DFT results

t-ZrO2 (space group P42/nmc) with 12.5% Si placed in adjacent cation planes in turn, the planes perpendicular to b of the polar phase, relaxed lattice, Zr28Si4O64 simulation cell / HSE (remark: not checked against measurements) / shortest edge of the pseudocubic cell: 4.989 Å / middle edge of the pseudocubic cell: 5.072 Å / longest edge of the pseudocubic cell: 5.132 Å
molecular O2 trapped interstitially in an amorphous In/Ga/Zn oxide, In:Ga:Zn = 2:1:1, void-adjacent site where it sits as triplet O2 in charge state 0, one O not bonded to any metal, the other bonded to Zn at 2.49 Å / DD-PBE0 (remark: a learned potential made the glass; not checked against measurements, and a related check on crystals missed; one site in one model; includes a lasting rearrangement of the glass) / effective correlation energy U: 0.10 eV
clean Cu(111), reaction Ru(tmm)(CO)3 → Ru(tmm)(CO)2* + CO* (Ru(tmm)(CO)3 = tricarbonyl(trimethylenemethane)ruthenium) at a full inhibitor layer of acetylacetone (enol) (bound by Hacac → C5H7O2* + ½ H2; 2.7 per nm²), A = 1.48 nm², P = 10 Pa / transition-state theory on r²SCAN+rVV10 (remark: not checked against measurements; from a constrained structure, not a true saddle; the inhibitors move aside, over an unknown barrier; the product can fall back, so it assumes a further step that takes 1 s; the top may be a constrained point on the way into the layer; with estimated vibrations) / log10 of the net rate per site in s⁻¹, ignoring competing reactions (150 °C): -6.4 / log10 of the net rate per site in s⁻¹, ignoring competing reactions (250 °C): -5.5 / log10 of the net rate per site in s⁻¹, ignoring competing reactions (350 °C): -5.9
RuF3 adsorbed on Ru/Si-terminated CsCl-type RuSi(110) / detailed balance with unit sticking on rev-vdW-DF2 (remark: this method missed its lab check on binding energies) / log10 of the desorption rate constant in s⁻¹ (200 °C): -21.9 / log10 of the desorption rate constant in s⁻¹ (300 °C): -14.7 / log10 of the desorption rate constant in s⁻¹ (400 °C): -9.6
hydroxylated m-HfO2(-111) slab with 2.3 singly coordinated and 2.3 bridge-bonded OH groups per nm² of surface, C atom (in C8H13HfO; bonded to 3 H and C) of the adsorbed product of the step O-H* + Hf(MeCp)2Me(OMe) → O-Hf(MeCp)Me(OMe)* + MeCpH, coverage = 0.76/nm2 / HSE06 ΔSCF on r²SCAN+rVV10 geometries (remark: its lab check passed, but had no case like this; the product may have lower forms) / core-level C 1s binding energy (from the vacuum level of the adsorbate-free surface, calibrated to one measured line): 290.20 eV
interstitial O at the metastable form of the coincidence interface of Al-terminated θ-CuAl2(001) with N-terminated WC-type TaN(0001), one solute atom per 1.08 nm², matched at 3:15 surface cells, rotated by 15°, TaN strained by 0.1% and -3.7% / GGA-PBEsol (remark: the same calculation in r2SCAN missed its lab check; an idealized interface, with no sites tried inside the TaN; the clean interface may be only metastable; a lower structure may exist; the fracture surfaces are metastable; the conductor would break within itself first) / Rice-Wang change in the work of separation per solute atom (negative if embrittling) (solute on the CuAl2 fracture surface): 0.12 eV
the gas-phase dissociative electron attachment e⁻ + GaCl2 → GaCl⁻ + Cl / PBE0-D3(BJ)//ωB97X-D3(BJ) (remark: not checked against measurements) / thermochemical threshold energy at 0 K: 1.84 eV
gas-phase reaction HfCpCl3 + cyclo[NHSiH2NHSiH2] → Hf(NHSiH2NHSiH2(cyclo[CHCHCHCHCH]))Cl3, second reactant: a molecular model of a silazane ring of two Si; surface modeled: silicon nitride / transition-state theory with Eckart tunneling on ωB97M-V//ωB97X-D3(BJ) (remark: not checked against measurements; another of the model's groups binds in the highest saddle, which may lie too low; a structure keeps a stray imaginary mode) / log10 of the reaction probability per collision (100 °C, high-pressure limit): -19.2 / log10 of the reaction probability per collision (200 °C, high-pressure limit): -16.6 / log10 of the reaction probability per collision (300 °C, high-pressure limit): -15.0 / log10 of the reaction probability per collision (400 °C, high-pressure limit): -13.8